Relaxed structures from a DFT study of vanadium on Mo's site in free-standing monolayer MoSi2N4

They can include metastable forms and reference structures, such as a clean host or a free molecule. Learned potentials proposed many of the starting structures, and made any amorphous part.

A slab (Mo35N144Si72V, net moment 1 μB), relaxed in r2SCAN+rVV10:
252
Lattice="17.3378 0 0 -8.6689 15.015 0 0 0 23" pbc="T T F"
N 1.443 0.833 8.037
N 4.333 0.834 8.029
N 7.223 0.834 8.027
N 10.114 0.834 8.027
N 13.004 0.834 8.029
N 15.894 0.833 8.037
N 0 3.329 8.042
N 2.889 3.336 8.029
N 5.779 3.336 8.027
N 8.669 3.337 8.027
N 11.558 3.336 8.027
N 14.448 3.336 8.029
N -1.445 5.837 8.028
N 1.444 5.837 8.028
N 4.334 5.839 8.027
N 7.224 5.839 8.027
N 10.113 5.839 8.027
N 13.003 5.839 8.027
N -2.89 8.341 8.027
N 0 8.341 8.026
N 2.89 8.341 8.027
N 5.779 8.342 8.027
N 8.669 8.342 8.027
N 11.558 8.342 8.027
N -4.337 10.845 8.028
N -1.446 10.844 8.026
N 1.445 10.844 8.026
N 4.336 10.846 8.028
N 7.224 10.845 8.029
N 10.113 10.845 8.029
N -2.892 13.347 8.028
N 0 13.347 8.027
N 2.892 13.347 8.028
N 8.669 13.349 8.037
N -5.786 13.35 8.041
N 5.785 13.35 8.041
Si 2.886 1.666 8.525
Si 5.777 1.668 8.522
Si 8.669 1.668 8.522
Si 11.56 1.668 8.522
Si 14.451 1.666 8.525
Si -1.444 4.167 8.526
Si 1.444 4.167 8.526
Si 4.333 4.17 8.522
Si 7.223 4.171 8.522
Si 10.114 4.171 8.522
Si 13.004 4.17 8.522
Si -2.889 6.672 8.522
Si 0 6.672 8.522
Si 2.889 6.672 8.522
Si 5.779 6.673 8.522
Si 8.668 6.674 8.522
Si 11.558 6.673 8.522
Si -4.335 9.177 8.522
Si -1.445 9.176 8.521
Si 1.445 9.176 8.521
Si 4.335 9.177 8.522
Si 7.224 9.177 8.522
Si 10.113 9.177 8.522
Si -5.782 11.681 8.526
Si -2.891 11.679 8.522
Si 0 11.678 8.521
Si 2.891 11.679 8.522
Si 5.781 11.681 8.526
Si 8.669 11.682 8.524
Si -4.338 14.182 8.526
Si -1.446 14.181 8.522
Si 1.446 14.181 8.522
Si 4.338 14.182 8.526
Si 0 1.66 8.553
Si -7.231 14.185 8.553
Si 7.231 14.185 8.552
N 0 1.638 10.285
N 2.886 1.666 10.259
N 5.778 1.667 10.257
N 8.669 1.668 10.257
N 11.559 1.667 10.257
N 14.451 1.666 10.259
N -1.444 4.17 10.261
N 1.443 4.17 10.261
N 4.333 4.171 10.257
N 7.223 4.171 10.257
N 10.114 4.171 10.257
N 13.004 4.171 10.257
N -2.889 6.673 10.257
N 0 6.675 10.257
N 2.889 6.673 10.257
N 5.779 6.673 10.257
N 8.669 6.674 10.257
N 11.559 6.673 10.257
N -4.334 9.176 10.257
N -1.445 9.176 10.256
N 1.444 9.176 10.256
N 4.334 9.176 10.257
N 7.223 9.177 10.257
N 10.114 9.177 10.257
N -5.78 11.68 10.26
N -2.889 11.678 10.257
N 0 11.678 10.256
N 2.888 11.678 10.257
N 5.779 11.68 10.261
N 8.669 11.682 10.259
N -7.25 14.196 10.285
N -4.336 14.18 10.261
N -1.445 14.18 10.257
N 1.445 14.18 10.257
N 4.336 14.18 10.261
N 7.25 14.196 10.285
V 0 0 11.5
Mo 5.779 0 11.5
Mo 8.669 -0.001 11.5
Mo 11.559 0 11.5
Mo -1.438 2.496 11.5
Mo 1.437 2.496 11.5
Mo 4.33 2.5 11.5
Mo 7.223 2.502 11.5
Mo 10.114 2.502 11.5
Mo 13.007 2.5 11.5
Mo -2.89 5.005 11.5
Mo 0 5.006 11.5
Mo 2.889 5.005 11.5
Mo 5.778 5.005 11.5
Mo 8.669 5.005 11.5
Mo 11.559 5.005 11.5
Mo -4.334 7.508 11.5
Mo -1.445 7.508 11.5
Mo 1.444 7.508 11.5
Mo 4.333 7.508 11.5
Mo 7.223 7.508 11.5
Mo 10.114 7.508 11.5
Mo -5.78 10.01 11.5
Mo -2.889 10.01 11.5
Mo 0 10.01 11.5
Mo 2.888 10.01 11.5
Mo 5.779 10.01 11.5
Mo 8.669 10.014 11.5
Mo -7.226 12.522 11.5
Mo -4.334 12.512 11.5
Mo -1.445 12.512 11.5
Mo 1.444 12.512 11.5
Mo 4.333 12.512 11.5
Mo 7.225 12.522 11.5
Mo -5.788 15.012 11.5
Mo 5.788 15.012 11.5
N 0 1.638 12.715
N 2.886 1.666 12.741
N 5.778 1.667 12.743
N 8.669 1.668 12.743
N 11.559 1.667 12.743
N 14.451 1.666 12.741
N -1.444 4.17 12.74
N 1.443 4.17 12.74
N 4.333 4.171 12.743
N 7.223 4.171 12.743
N 10.114 4.171 12.743
N 13.004 4.171 12.743
N -2.889 6.673 12.743
N 0 6.675 12.743
N 2.889 6.673 12.743
N 5.779 6.673 12.743
N 8.669 6.674 12.743
N 11.558 6.673 12.743
N -4.334 9.176 12.743
N -1.445 9.176 12.744
N 1.444 9.176 12.744
N 4.334 9.176 12.743
N 7.223 9.177 12.743
N 10.114 9.177 12.743
N -5.78 11.68 12.739
N -2.889 11.678 12.743
N 0 11.678 12.744
N 2.888 11.678 12.743
N 5.779 11.68 12.739
N 8.669 11.682 12.741
N -7.25 14.196 12.715
N -4.336 14.18 12.74
N -1.445 14.18 12.743
N 1.445 14.18 12.743
N 4.336 14.18 12.74
N 7.25 14.196 12.715
Si 0 1.66 14.448
Si -7.231 14.185 14.447
Si 7.23 14.185 14.447
Si 2.886 1.666 14.476
Si 5.777 1.668 14.478
Si 8.669 1.668 14.478
Si 11.56 1.668 14.478
Si 14.451 1.666 14.476
Si -1.444 4.167 14.474
Si 1.444 4.167 14.474
Si 4.333 4.17 14.478
Si 7.223 4.17 14.478
Si 10.114 4.17 14.478
Si 13.004 4.17 14.478
Si -2.889 6.672 14.478
Si 0 6.672 14.478
Si 2.889 6.672 14.478
Si 5.779 6.673 14.478
Si 8.669 6.674 14.478
Si 11.558 6.673 14.478
Si -4.335 9.177 14.478
Si -1.445 9.176 14.479
Si 1.445 9.176 14.479
Si 4.335 9.177 14.478
Si 7.224 9.177 14.478
Si 10.113 9.177 14.478
Si -5.782 11.681 14.474
Si -2.891 11.679 14.478
Si 0 11.678 14.479
Si 2.891 11.679 14.478
Si 5.781 11.681 14.474
Si 8.669 11.682 14.475
Si -4.338 14.182 14.474
Si -1.446 14.181 14.478
Si 1.446 14.181 14.478
Si 4.337 14.182 14.474
N 1.443 0.833 14.963
N 4.333 0.834 14.971
N 7.223 0.834 14.973
N 10.114 0.834 14.973
N 13.004 0.834 14.972
N 15.894 0.833 14.963
N 0 3.329 14.959
N 2.889 3.336 14.971
N 5.779 3.336 14.973
N 8.669 3.337 14.973
N 11.558 3.336 14.973
N 14.448 3.336 14.972
N -1.445 5.837 14.972
N 1.444 5.837 14.972
N 4.334 5.839 14.973
N 7.224 5.839 14.973
N 10.113 5.839 14.973
N 13.003 5.839 14.973
N -2.89 8.341 14.973
N 0 8.341 14.974
N 2.89 8.341 14.973
N 5.779 8.342 14.973
N 8.669 8.342 14.973
N 11.558 8.342 14.973
N -4.337 10.846 14.972
N -1.446 10.844 14.974
N 1.445 10.844 14.974
N 4.336 10.846 14.972
N 7.224 10.845 14.971
N 10.113 10.845 14.971
N -2.892 13.347 14.972
N 0 13.347 14.973
N 2.891 13.348 14.972
N 8.669 13.349 14.963
N -5.786 13.35 14.959
N 5.785 13.35 14.959

A slab (Mo35N144Si72V, charge +1), relaxed in HSE06:
252
Lattice="17.2989 0 0 -8.6494 14.9813 0 0 0 23" pbc="T T F"
N 4.323 0.832 8.048
N 7.207 0.833 8.045
N 10.091 0.833 8.045
N 12.975 0.832 8.048
N 2.883 3.328 8.048
N 5.766 3.329 8.045
N 8.649 3.329 8.045
N 11.533 3.329 8.046
N 14.416 3.328 8.048
N -1.441 5.823 8.047
N 1.441 5.823 8.047
N 4.325 5.825 8.045
N 7.208 5.826 8.045
N 10.091 5.826 8.045
N 12.974 5.825 8.045
N -2.884 8.323 8.045
N 0 8.322 8.044
N 2.883 8.323 8.045
N 5.767 8.323 8.045
N 8.649 8.323 8.045
N 11.532 8.323 8.045
N -4.327 10.822 8.047
N -1.442 10.82 8.044
N 1.442 10.82 8.044
N 4.327 10.822 8.047
N 7.209 10.821 8.048
N 10.09 10.821 8.048
N -2.886 13.318 8.047
N 0 13.317 8.045
N 2.886 13.318 8.047
N 1.439 0.831 8.057
N 15.859 0.831 8.057
N 0 3.321 8.063
N -5.774 13.321 8.063
N 5.774 13.321 8.063
N 8.649 13.319 8.056
Si 2.88 1.663 8.536
Si 5.765 1.665 8.534
Si 8.649 1.665 8.534
Si 11.533 1.665 8.534
Si 14.419 1.663 8.536
Si -1.441 4.158 8.538
Si 1.441 4.158 8.538
Si 4.324 4.161 8.534
Si 7.208 4.161 8.534
Si 10.091 4.161 8.534
Si 12.975 4.161 8.534
Si -2.883 6.657 8.534
Si 0 6.657 8.534
Si 2.883 6.657 8.534
Si 5.766 6.658 8.534
Si 8.649 6.659 8.534
Si 11.532 6.658 8.534
Si -4.325 9.156 8.534
Si -1.442 9.155 8.533
Si 1.442 9.155 8.533
Si 4.325 9.156 8.534
Si 7.208 9.156 8.534
Si 10.09 9.156 8.534
Si -5.769 11.654 8.538
Si -2.884 11.653 8.534
Si 0 11.652 8.533
Si 2.884 11.653 8.534
Si 5.769 11.654 8.538
Si 8.649 11.656 8.536
Si -1.443 14.149 8.534
Si 1.442 14.149 8.534
Si -4.328 14.15 8.538
Si 4.328 14.15 8.538
Si 0 1.656 8.564
Si -7.215 14.153 8.564
Si 7.215 14.153 8.564
N 0 1.631 10.303
N 2.879 1.662 10.276
N 5.765 1.663 10.273
N 8.649 1.664 10.272
N 11.533 1.663 10.274
N 14.419 1.662 10.276
N -1.44 4.161 10.278
N 1.44 4.161 10.278
N 4.323 4.162 10.274
N 7.207 4.161 10.272
N 10.091 4.161 10.272
N 12.976 4.162 10.274
N -2.882 6.659 10.272
N 0 6.661 10.272
N 2.882 6.659 10.273
N 5.766 6.659 10.272
N 8.649 6.659 10.272
N 11.533 6.659 10.272
N -4.324 9.156 10.272
N -1.441 9.155 10.272
N 1.441 9.155 10.272
N 4.324 9.156 10.272
N 7.207 9.157 10.273
N 10.092 9.157 10.273
N -5.766 11.654 10.278
N -2.881 11.651 10.272
N 0 11.652 10.272
N 2.881 11.651 10.272
N 5.766 11.654 10.278
N 8.649 11.657 10.276
N -4.326 14.148 10.278
N -1.442 14.148 10.272
N 1.441 14.148 10.272
N 4.326 14.148 10.278
N -7.237 14.166 10.304
N 7.237 14.166 10.304
V 0 0 11.5
Mo 5.767 0 11.5
Mo 11.532 0 11.5
Mo -1.434 2.492 11.5
Mo 1.434 2.492 11.5
Mo 4.32 2.494 11.5
Mo 7.207 2.496 11.5
Mo 10.091 2.496 11.5
Mo 12.979 2.494 11.5
Mo -2.883 4.995 11.5
Mo 0 4.996 11.5
Mo 2.883 4.995 11.5
Mo 5.765 4.994 11.5
Mo 8.649 4.994 11.5
Mo 11.533 4.994 11.5
Mo -4.323 7.491 11.5
Mo -1.441 7.492 11.5
Mo 1.441 7.492 11.5
Mo 4.323 7.492 11.5
Mo 7.207 7.491 11.5
Mo 10.091 7.491 11.5
Mo -5.766 9.987 11.5
Mo -2.881 9.988 11.5
Mo 0 9.988 11.5
Mo 2.881 9.987 11.5
Mo 5.766 9.987 11.5
Mo 8.649 9.993 11.5
Mo -7.208 12.493 11.5
Mo -4.323 12.483 11.5
Mo -1.441 12.483 11.5
Mo 1.441 12.483 11.5
Mo 4.323 12.483 11.5
Mo 7.208 12.493 11.5
Mo -5.774 14.977 11.5
Mo 0 14.98 11.5
Mo 5.774 14.977 11.5
N 0 1.631 12.697
N 2.879 1.662 12.725
N 5.765 1.663 12.727
N 8.649 1.664 12.728
N 11.533 1.663 12.727
N 14.419 1.662 12.725
N -1.44 4.161 12.722
N 1.44 4.161 12.722
N 4.323 4.162 12.727
N 7.207 4.161 12.728
N 10.091 4.161 12.728
N 12.976 4.162 12.727
N -2.883 6.659 12.728
N 0 6.661 12.728
N 2.882 6.659 12.728
N 5.766 6.659 12.728
N 8.649 6.659 12.728
N 11.533 6.659 12.728
N -4.324 9.156 12.727
N -1.441 9.156 12.728
N 1.441 9.155 12.728
N 4.324 9.156 12.728
N 7.207 9.157 12.727
N 10.092 9.157 12.726
N -5.766 11.654 12.722
N -2.881 11.651 12.728
N 0 11.652 12.728
N 2.881 11.651 12.728
N 5.766 11.654 12.722
N 8.649 11.657 12.724
N -4.326 14.148 12.722
N -1.442 14.148 12.728
N 1.441 14.148 12.728
N 4.326 14.148 12.722
N -7.237 14.166 12.696
N 7.237 14.166 12.697
Si 0 1.656 14.436
Si -7.215 14.153 14.436
Si 7.215 14.153 14.436
Si 2.88 1.663 14.464
Si 5.765 1.665 14.466
Si 8.649 1.665 14.466
Si 11.533 1.665 14.466
Si 14.419 1.663 14.464
Si -1.441 4.158 14.462
Si 1.441 4.158 14.462
Si 4.324 4.161 14.466
Si 7.208 4.161 14.466
Si 10.091 4.161 14.466
Si 12.975 4.161 14.466
Si -2.883 6.657 14.466
Si 0 6.657 14.466
Si 2.883 6.657 14.466
Si 5.766 6.658 14.466
Si 8.649 6.658 14.466
Si 11.532 6.658 14.466
Si -4.325 9.156 14.466
Si -1.442 9.155 14.467
Si 1.442 9.155 14.467
Si 4.325 9.156 14.466
Si 7.208 9.156 14.466
Si 10.09 9.156 14.466
Si -5.769 11.654 14.462
Si -2.884 11.653 14.466
Si 0 11.652 14.467
Si 2.884 11.653 14.466
Si 5.769 11.654 14.462
Si 8.649 11.656 14.464
Si -1.443 14.149 14.466
Si 1.442 14.149 14.466
Si -4.328 14.15 14.462
Si 4.328 14.15 14.462
N 1.439 0.831 14.944
N 15.859 0.831 14.944
N 0 3.321 14.938
N -5.774 13.321 14.937
N 5.773 13.321 14.938
N 8.649 13.319 14.944
N 4.323 0.832 14.952
N 7.207 0.833 14.955
N 10.091 0.833 14.955
N 12.975 0.832 14.952
N 2.883 3.328 14.952
N 5.766 3.329 14.955
N 8.649 3.329 14.955
N 11.533 3.329 14.955
N 14.416 3.328 14.952
N -1.441 5.823 14.953
N 1.441 5.823 14.953
N 4.325 5.825 14.955
N 7.208 5.826 14.955
N 10.091 5.826 14.955
N 12.974 5.825 14.955
N -2.884 8.323 14.955
N 0 8.322 14.956
N 2.883 8.323 14.955
N 5.767 8.323 14.955
N 8.649 8.323 14.955
N 11.532 8.323 14.955
N -4.327 10.822 14.953
N -1.442 10.82 14.956
N 1.442 10.82 14.956
N 4.327 10.822 14.953
N 7.209 10.821 14.952
N 10.09 10.821 14.952
N -2.886 13.318 14.953
N 0 13.317 14.955
N 2.886 13.318 14.953

A slab (Mo35N144Si72V, net moment 1 μB), relaxed in HSE06:
252
Lattice="17.2989 0 0 -8.6494 14.9813 0 0 0 23" pbc="T T F"
N 4.323 0.832 8.04
N 7.207 0.832 8.038
N 10.091 0.832 8.038
N 12.975 0.832 8.04
N 2.882 3.328 8.041
N 5.766 3.329 8.038
N 8.649 3.329 8.038
N 11.533 3.329 8.038
N 14.416 3.328 8.04
N -1.441 5.824 8.039
N 1.441 5.824 8.039
N 4.325 5.826 8.038
N 7.208 5.826 8.038
N 10.091 5.826 8.038
N 12.974 5.826 8.038
N -2.883 8.323 8.038
N 0 8.323 8.037
N 2.883 8.323 8.038
N 5.767 8.323 8.038
N 8.649 8.323 8.038
N 11.532 8.323 8.038
N -4.326 10.821 8.039
N -1.442 10.82 8.037
N 1.442 10.82 8.037
N 4.326 10.821 8.039
N 7.209 10.821 8.041
N 10.09 10.821 8.04
N -2.885 13.317 8.039
N 0 13.317 8.038
N 2.885 13.317 8.039
N 1.439 0.831 8.051
N 15.86 0.831 8.051
N 0 3.323 8.052
N -5.772 13.32 8.053
N 5.772 13.32 8.052
N 8.649 13.32 8.051
Si 2.88 1.663 8.538
Si 5.765 1.665 8.535
Si 8.649 1.665 8.535
Si 11.533 1.665 8.535
Si 14.419 1.663 8.538
Si -1.441 4.159 8.538
Si 1.441 4.159 8.538
Si 4.324 4.161 8.535
Si 7.208 4.161 8.535
Si 10.091 4.161 8.535
Si 12.974 4.161 8.535
Si -2.883 6.658 8.535
Si 0 6.658 8.535
Si 2.883 6.658 8.535
Si 5.766 6.658 8.535
Si 8.649 6.659 8.535
Si 11.532 6.658 8.535
Si -4.325 9.156 8.535
Si -1.442 9.155 8.534
Si 1.442 9.155 8.534
Si 4.325 9.156 8.535
Si 7.208 9.156 8.535
Si 10.09 9.156 8.535
Si -5.768 11.653 8.538
Si -2.884 11.652 8.535
Si 0 11.652 8.534
Si 2.884 11.652 8.535
Si 5.768 11.653 8.538
Si 8.649 11.656 8.538
Si -4.327 14.15 8.538
Si -1.442 14.149 8.535
Si 1.442 14.149 8.535
Si 4.327 14.15 8.538
Si 0 1.659 8.564
Si -7.213 14.152 8.564
Si 7.212 14.152 8.564
N 0 1.649 10.3
N 2.877 1.661 10.272
N 5.765 1.664 10.27
N 8.649 1.665 10.269
N 11.533 1.664 10.27
N 14.421 1.661 10.272
N -1.441 4.163 10.273
N 1.441 4.163 10.273
N 4.324 4.161 10.27
N 7.207 4.161 10.269
N 10.091 4.161 10.269
N 12.975 4.161 10.27
N -2.883 6.659 10.269
N 0 6.661 10.269
N 2.883 6.659 10.269
N 5.766 6.658 10.269
N 8.649 6.659 10.269
N 11.532 6.658 10.269
N -4.325 9.155 10.269
N -1.441 9.155 10.269
N 1.441 9.155 10.269
N 4.324 9.155 10.269
N 7.208 9.156 10.27
N 10.091 9.156 10.27
N -5.765 11.652 10.273
N -2.881 11.651 10.269
N 0 11.652 10.269
N 2.881 11.651 10.269
N 5.765 11.652 10.273
N 8.649 11.659 10.272
N -4.324 14.148 10.273
N -1.441 14.149 10.269
N 1.441 14.149 10.269
N 4.324 14.148 10.273
N -7.221 14.157 10.3
N 7.222 14.157 10.3
V 0 0 11.5
Mo 5.767 0.001 11.5
Mo 8.649 0 11.5
Mo 11.531 0.001 11.5
Mo -1.434 2.497 11.5
Mo 1.434 2.497 11.5
Mo 4.321 2.495 11.5
Mo 7.207 2.497 11.5
Mo 10.091 2.497 11.5
Mo 12.978 2.495 11.5
Mo -2.885 4.994 11.5
Mo 0 4.997 11.5
Mo 2.884 4.994 11.5
Mo 5.766 4.993 11.5
Mo 8.649 4.994 11.5
Mo 11.533 4.994 11.5
Mo -4.325 7.491 11.5
Mo -1.441 7.492 11.5
Mo 1.441 7.492 11.5
Mo 4.324 7.491 11.5
Mo 7.208 7.491 11.5
Mo 10.091 7.491 11.5
Mo -5.767 9.986 11.5
Mo -2.882 9.987 11.5
Mo 0 9.987 11.5
Mo 2.882 9.987 11.5
Mo 5.766 9.986 11.5
Mo 8.649 9.992 11.5
Mo -7.204 12.491 11.5
Mo -4.322 12.483 11.5
Mo -1.441 12.484 11.5
Mo 1.441 12.484 11.5
Mo 4.321 12.483 11.5
Mo 7.204 12.491 11.5
Mo -5.77 14.974 11.5
Mo 5.77 14.974 11.5
N 0 1.649 12.7
N 2.877 1.661 12.728
N 5.765 1.664 12.73
N 8.649 1.665 12.731
N 11.533 1.664 12.73
N 14.421 1.661 12.728
N -1.441 4.163 12.727
N 1.441 4.163 12.727
N 4.324 4.161 12.73
N 7.207 4.161 12.731
N 10.091 4.161 12.731
N 12.975 4.161 12.73
N -2.883 6.659 12.731
N 0 6.661 12.731
N 2.883 6.659 12.731
N 5.766 6.658 12.731
N 8.649 6.659 12.731
N 11.532 6.658 12.731
N -4.324 9.155 12.731
N -1.441 9.155 12.731
N 1.441 9.155 12.731
N 4.324 9.155 12.731
N 7.208 9.156 12.73
N 10.091 9.156 12.73
N -5.765 11.652 12.727
N -2.881 11.651 12.731
N 0 11.652 12.731
N 2.881 11.651 12.731
N 5.765 11.652 12.727
N 8.649 11.659 12.728
N -4.324 14.148 12.727
N -1.441 14.149 12.731
N 1.441 14.149 12.731
N 4.324 14.148 12.727
N -7.221 14.157 12.7
N 7.222 14.157 12.7
Si 0 1.659 14.436
Si -7.213 14.152 14.436
Si 7.212 14.152 14.436
Si 2.88 1.663 14.462
Si 5.765 1.665 14.465
Si 8.649 1.665 14.465
Si 11.533 1.665 14.465
Si 14.419 1.663 14.462
Si -1.442 4.159 14.462
Si 1.441 4.159 14.462
Si 4.324 4.161 14.465
Si 7.208 4.161 14.465
Si 10.091 4.161 14.465
Si 12.975 4.161 14.465
Si -2.883 6.658 14.465
Si 0 6.658 14.465
Si 2.883 6.658 14.465
Si 5.766 6.658 14.465
Si 8.649 6.659 14.465
Si 11.533 6.658 14.465
Si -4.325 9.156 14.465
Si -1.442 9.155 14.466
Si 1.442 9.155 14.466
Si 4.325 9.156 14.465
Si 7.208 9.156 14.465
Si 10.09 9.156 14.465
Si -5.768 11.653 14.462
Si -2.884 11.652 14.465
Si 0 11.652 14.466
Si 2.884 11.653 14.465
Si 5.768 11.653 14.462
Si 8.649 11.656 14.462
Si -4.327 14.15 14.462
Si -1.442 14.149 14.465
Si 1.442 14.149 14.465
Si 4.327 14.15 14.462
N 1.439 0.831 14.949
N 15.86 0.831 14.949
N 0 3.323 14.948
N -5.772 13.32 14.947
N 5.772 13.32 14.948
N 8.649 13.32 14.949
N 4.323 0.832 14.959
N 7.207 0.832 14.962
N 10.091 0.832 14.962
N 12.975 0.832 14.96
N 2.882 3.328 14.959
N 5.766 3.329 14.962
N 8.649 3.329 14.962
N 11.533 3.329 14.962
N 14.416 3.328 14.96
N -1.441 5.824 14.961
N 1.441 5.824 14.961
N 4.325 5.826 14.962
N 7.208 5.826 14.962
N 10.091 5.826 14.962
N 12.974 5.826 14.962
N -2.883 8.323 14.962
N 0 8.323 14.963
N 2.883 8.323 14.962
N 5.767 8.323 14.962
N 8.649 8.323 14.962
N 11.532 8.323 14.962
N -4.326 10.821 14.961
N -1.442 10.82 14.963
N 1.442 10.82 14.963
N 4.326 10.821 14.961
N 7.209 10.821 14.959
N 10.09 10.821 14.959
N -2.885 13.317 14.961
N 0 13.317 14.962
N 2.885 13.317 14.961
